First-principles data

Fe5Co2Pt2Ni in P2/m, No. 10 / MACE-MPA-0 (machine-learned potential) / volume per atom: 12.7 Å3/atom
L10 CoNi in P4/mmm / PET-OMat-S (machine-learned potential) / volume per atom: 10.8 Å3/atom
CuPt-ordered In0.5Ga0.5P / PBEsol / volume per atom: 22.8 Å3/atom
ordered Ge1.5Si1.5N4 in C2, No. 5 / PBE / volume per atom: 10.6 Å3/atom
TiNb2Al9 in C2/m, No. 12 / PET-OMat-S (machine-learned potential) / volume per atom: 16.0 Å3/atom
BiSbSeTe2 in P21/m, No. 11 / PBE+D3(BJ) / volume per atom: 30.8 Å3/atom
TaNbN2 in Amm2 / SevenNet-0 (machine-learned potential) / volume per atom: 11.0 Å3/atom
InGaSSe in P3m1, No. 156 / PET-OMat-S+D3(BJ) (machine-learned potential) / volume per atom: 25.2 Å3/atom
TaWO4 in Cmmm / r2SCAN / volume per atom: 11.4 Å3/atom
In2GaPSb2 in I-4m2, No. 119 / vdW-DF-cx / volume per atom: 29.7 Å3/atom
ordered Hf0.5Ti0.5Si2 in Pm, No. 6 / PBEsol / volume per atom: 14.9 Å3/atom
SnGeSi6O16 in C2/m, No. 12 / SevenNet-0 (machine-learned potential) / volume per atom: 8.8 Å3/atom
HfTiC in Cmmm / PBEsol / volume per atom: 14.4 Å3/atom
ordered InSe0.75S0.25 in Cm, No. 8 / MACE-MPA-0+D3(BJ) (machine-learned potential) / volume per atom: 29.4 Å3/atom
CoIrNi6Ge4Si4 in Pm, No. 6 / PET-OMat-S (machine-learned potential) / volume per atom: 13.2 Å3/atom
HfSn3Si2Ge2O16 in Pmm2, No. 25 / PBE / volume per atom: 10.7 Å3/atom